{"formula": "Pt3SnTe8", "sg": "C2/m, #12", "xc": "r2SCAN+D3(BJ)", "mean distance from the Te site to its 3 nearest neighbours [Å]": 2.764}
{"formula": "In2Se2Te2Zn", "sg": "C2, #5", "xc": "DFT-HSE06", "mean distance from the Te site to its 3 nearest neighbours [Å]": 2.749}